According to B3LYP, ordered Rb0.5K0.5NbO3 [P4/mmm] (-0.8% uniaxial strain parallel to [001]) has a theoretical band gap of 3.1 eV.